Simulation summary

* P-doped silica glass (PSG, atomic P/Si = 1/8, Si32P4O74 supercell), reaction Si-O + HCl → Si-Cl + H-O of one molecule with one Si-O bond, one bond selected for low ETS, r = 1.63 Å, CN(attacked Si) = 4 O, CN(leaving O) = 2 Si, θ(Si–O–Si) = 127°: r2SCAN+rVV10 (remark: the glass is a bond-switching model) zero-point correction to the energy of the molecule beside the bond before it reacts (relative to the free gas and the empty glass) 0.04 eV, zero-point correction to the reaction energy (from the free gas and the empty glass) 0.13 eV
* amorphous InGaZnO4 cooled from the melt at 3 K/ps, O atom (bonded to 2 In and 2 Ga; 2.75 Å from the defect) at interstitial H (charge -1; as H on metal; nearest metals Ga at 1.7 Å, Zn at 1.8 Å, Ga at 2.5 Å, In at 2.9 Å and In at 3.2 Å): r2SCAN meta-GGA (remark: not checked against measurements; a learned potential made the glass; usually not the lowest form at this charge; without the cell's charged background, about 0.2 eV higher per unit of positive charge; with the core hole its sign may differ) initial-state O 1s binding-energy shift (relative to its element's mean in the defect-free film) -0.26 eV, initial-state O 1s binding-energy shift (relative to the same atom without the defect) -0.06 eV
* Ag–Cd pair (neutral atoms, isolated), lowest state identified, spin-unrestricted SCF: scalar-relativistic ωB97M-V (remark: unlike r2SCAN's) net number of unpaired spins (0.45 Å apart) 1
* Ir in Fm-3m, substitutional Fe (Ir site) at the 1/2⟨110⟩ dislocation of edge character, 1/2⟨110⟩(111) slip system, dislocation line along ⟨112⟩, one defect every 9.4 Å along the dislocation: GGA-PBEsol distance from Fe to its nearest atom (at the core) 2.51 Å, Löwdin charge of Fe (at the core) 0.44 e, Hirshfeld moment of Fe (at the core) 2.30 μB, distance of its best site from the core's centre 1.0 Å, excess Voronoi volume of its best site in the clean core -1.9 %
* clean (110) surface of RuAl, O atom (bonded to Al and 2 Ru of the surface) of adsorbed atomic O, 1.00 nm⁻² coverage: r2SCAN+rVV10 bond length O-Al (to the surface) 1.79 Å, bond length O-Ru (to the surface) 2.01 Å, height above the adsorbate-free surface's top heavy atom 1.1 Å
* HfO2 in P21/c, monoclinic baddeleyite phase, a < b < c, β = 100°, sheared on the (011) plane in the [100] direction, other stresses relaxed to zero: r2SCAN meta-GGA true shear stress (at 1.4% shear strain) 1.55 GPa, true shear stress (at 3.5% shear strain) 3.83 GPa, true shear stress (at 7% shear strain) 7.40 GPa, true shear stress (at 8.8% shear strain) 9.03 GPa, true shear stress (at 10.5% shear strain) 10.6 GPa, true shear stress (at 11.4% shear strain) 11.2 GPa
* α-cristobalite SiO2(101) with 4.9 Q³ silanols/nm², intact adsorbed BuSH, 0.61 nm⁻² coverage: r2SCAN on r2SCAN+rVV10 geometries shift of the vacuum level by the adsorbate (relative to the adsorbate-free surface) -0.29 eV
* H-terminated Si(110), reaction GeH3SiH3(g) + H* → SiH3* + GeH4(g) (exchange with a surface group; the molecule's Si atom gives one of its own H atoms to the leaving group, and takes the surface's) at a surface Si atom, 1.25 nm² supercell: transition-state theory on HSE06-D3(BJ)//r2SCAN+rVV10 (remark: not checked against measurements) log10 of the rate constant of crossing the barrier in s⁻¹ (from the adsorbed state, 800 °C) 3.5, log10 of the rate constant of crossing the barrier in s⁻¹ (from the adsorbed state, 1000 °C) 4.9
* monoclinic (P21/c) HfO2 with Al on 6.25% of the cation sites and compensating vacancies on 1.56% of the O sites, with the dopants filling adjacent cation planes in turn, normal to the polar phase's c axis, stress-free, Hf30Al2O63 cell: DFT-LDA (remark: not checked against measurements) energy relative to the polar Pca21 phase -41.7 meV per formula unit
* Co (0001), bare, reaction Ru(tmm)(CO)3 → C7H5O3Ru* + H* (by C-H scission; Ru(tmm)(CO)3 = tricarbonyl(trimethylenemethane)ruthenium) at a full inhibitor layer of (dimethylamino)trimethylsilane (bound by SiMe3(NMe2) → SiC5H14N* + ½ H2; 2.0 per nm²), less one molecule per cell,, 1.47 nm² supercell: rev-vdW-DF2//r2SCAN+rVV10 (remark: not checked against measurements; an unconfirmed saddle) transition-state energy (relative to the separated reactants) -2.24 eV, activation barrier (from the adsorbed state) 0.60 eV, shift of the transition-state energy by the inhibitor (inhibited less uninhibited surface, each at its best site) -0.06 eV
* β-Si3N4(0001) with 6.0 NH2 and 6.0 NH per nm², surface N atom (bonded to 2 H and Si, and to C of the adsorbate; donating 2 H bonds to N; 0.1 Å below the adsorbate-free surface's top heavy atom) beside intact adsorbed hexafluoroacetylacetone (enol), coverage 0.67 per nm²: r2SCAN+rVV10 (remark: at best metastable, as a reacted form is lower) shortest bond length N-H 1.03 Å, longest bond length N-H 1.04 Å, bond length N-Si 1.84 Å, bond length N-C (to the adsorbate) 1.55 Å, shortest hydrogen-bond length from H to its acceptor (donated to N) 1.85 Å
* Be–Pt pair (neutral atoms, isolated), minimum-energy electronic state among those found: scalar-relativistic r2SCAN highest occupied orbital energy (0.15 Å apart) -3.83 eV, highest occupied orbital energy (0.2 Å apart) -3.77 eV, highest occupied orbital energy (0.25 Å apart) -3.71 eV, highest occupied orbital energy (0.3 Å apart) -3.66 eV, highest occupied orbital energy (0.35 Å apart) -3.79 eV, highest occupied orbital energy (0.4 Å apart) -3.92 eV
* hydroxylated anatase TiO2(001) surface with a terminal OH density of 4.7 nm⁻², reaction O-H* + Ti(OiPr)4 → O-Ti(OiPr)3* + iPrOH (first ligand exchange), 1.28 nm² surface cell: ωB97M-V//r2SCAN+rVV10 (remark: not checked against measurements) adsorption energy before reaction (negative if bound) -1.55 eV, reaction energy (from the separated reactants to the separated products) -0.58 eV, reaction energy (from the separated reactants to the separated products, at the best site found) -1.24 eV, reaction energy (from the separated reactants to the adsorbed products, before desorption) -1.47 eV, desorption energy of the gaseous product 0.89 eV
* Ru (0001), bare, reaction RuO4 → RuO3* + O* at a full inhibitor layer of benzenethiol (bound by PhSH → C6H5* + S* + ½ H2; 1.9 per nm²), less one molecule per cell,, 1.57 nm² supercell, gas pressure 10 Pa: transition-state theory on optB88-vdW//r2SCAN+rVV10 (remark: not checked against measurements; a higher saddle may lie on the way; a structure isn't fully relaxed; from a constrained structure, not a true saddle; its electronic state is in doubt; with estimated vibrations) log10 of the net rate per site in s⁻¹, ignoring competing reactions (150 °C) 4.3
* *CHNH2 → *CHNH + *H on the Ni/Si-terminated NiSi(111) facet: rev-vdW-DF2 (remark: not checked against measurements) reaction energy (each species adsorbed separately) -0.34 eV
* the aqueous reaction Si(OH)3(C≡CH) + H2O → C2H2 + Si(OH)4, undissociated molecules at 1 mol/L in pure water, no explicit solvent: LC-ωPBE-D3(BJ)/SMD//B3LYP-D4 (remark: checked against only a few measurements) Gibbs energy of reaction at 25 °C -66.7 kJ/mol
* hafnon (HfO4Si), aluminum on the silicon site (Al_{Si}), net magnetization 1 μB (q = 0), 0 μB (q = -1): r2SCAN meta-GGA (remark: the same atoms are lower as another defect; such energies were too low in their lab check) vertical emission energy if radiative (electron capture at charge 0) 5.40 eV, vertical photoionization energy (hole release from charge 0) 0.59 eV
* near-interface V_Si in a SiO2/Si0.75Ge0.25(001) stack (Si0.75Ge0.25 strained to Si), Si0.75Ge0.25 side of interface 2, d = 4.8 Å, NN = 1 Ge + 3 Si: HSE06 hybrid DFT (remark: one site in one model; a nearby site is lower; a lower state of another sort isn't counted; this method missed its lab check) effective correlation energy U (charge 0) 0.68 eV
* [AuCl3]²⁻ anion in water, trigonal planar, singlet: ωB97M-V/SMD//B3LYP-D4 with no outer waters HOMO energy -7.972 eV, LUMO energy (may be a diffuse state) 1.007 eV, continuum solvation energy -722.0 kJ/mol, dipole moment (about the center of mass) 0.13 D
* C in Fd-3m, arsenic interstitial defect (As_{i}), defect density 1e20 cm-3, +1 charge state, 2 unpaired spins, electron-phonon scattering not included: PBEsol (partly with r2SCAN force constants) + T-matrix and Boltzmann transport (remark: the same calculation in r2SCAN missed its lab check on dopants that give free carriers; leaves out scattering by the defect's spin or reorientation; from a small supercell, whose images affect the defect strongly) reduction of the lattice thermal conductivity at 300 K 83 %, added thermal resistivity at 300 K 2.1 m K/kW
* gaseous BMe3(NMe3)⁺, doublet, cation of: trimethyl(trimethylamine)boron: ωB97X-D3(BJ) shortest B-C distance (center to ligand) 1.578 Å, longest B-C distance (center to ligand) 2.129 Å, B-N distance 1.610 Å, smallest C-B-C angle 97 degrees, largest C-B-C angle 121 degrees, smallest C-B-N angle 105 degrees
* gaseous SnH3(NHtBu), name: (tert-butylamido)trihydridotin: binary-encounter-Bethe (BEB) theory on Hartree-Fock orbitals with an ωB97M-V threshold (remark: not checked against measurements) total electron-impact ionization cross section at 70 eV 17.8 Å², total electron-impact ionization cross section at 100 eV 17.1 Å², total electron-impact ionization cross section at 200 eV 13.4 Å², total electron-impact ionization cross section at 500 eV 7.72 Å², total electron-impact ionization cross section at 1000 eV 4.65 Å²
* Cu in Fm-3m, surface step with line direction [011] on the (100) plane, unreconstructed monatomic step, vicinal (3 -1 1) surface, terrace width 3.8 Å, Cu atom with coordination number 10 (cutoff 3.03 Å): GGA-PBEsol outward displacement from the bulk site (normal to the vicinal surface) 0.04 Å, mean change in its bond lengths from the bulk -0.3 %, centre of its occupied d states (relative to the Fermi level) -2.68 eV
* the gas-phase dissociative ionization e⁻ + TiCl3(OSiH3) → TiCl2(OSiH3)⁺ + Cl + 2 e⁻: ωB97M-V//ωB97X-D3(BJ) (remark: not checked against measurements) thermochemical threshold energy at 0 K 12.25 eV